Task: estimate the DFT-LDA result for GaN:Ca,Zr (16.7 and 16.7 cat%, respectively), layered hexagonal structure with the layers fixed flat (film constrained in plane to the (0001) net of the wurtzite phase, equibiaxial strain 0%, alloy modeled by one Ga32Ca8Zr8N48 SQS) (remark: not checked against measurements).
Answer: lattice parameter a 3.325 angstrom and lattice parameter c 4.941 angstrom

Task: estimate the DFT-LDA result for AlN:Ca,Hf (8.33 and 8.33 cat%, respectively), layered hexagonal structure with the layers fixed flat (film constrained in plane to the (0001) net of the wurtzite phase, equibiaxial strain -3%, alloy modeled by one Al40Ca4Hf4N48 SQS) (remark: not checked against measurements).
Answer: lattice parameter a 3.090 angstrom and lattice parameter c 4.714 angstrom

Q: What does GGA-PBEsol give for cerium-doped, cation-deficient Zn0.67Mg0.33O, hexagonal BN-like polymorph with planarity enforced, 2.08% dopant and 2.08% compensating vacancies on cation sites (zero stress, one Zn30Mg16CeO48 special quasirandom structure (SQS)) (remark: not checked against measurements)?
A: The lattice parameter a is 3.461 angstrom and the lattice parameter c is 4.382 angstrom.

Task: estimate the r2SCAN+rVV10 result for rock salt ZnO with Li on 4.17% of the cation sites and Sc on 4.17% of the cation sites (stress-free, one quasi-random Zn44Li2Sc2O48 cell) (remark: not checked against measurements).
Answer: lattice parameter a 4.258 angstrom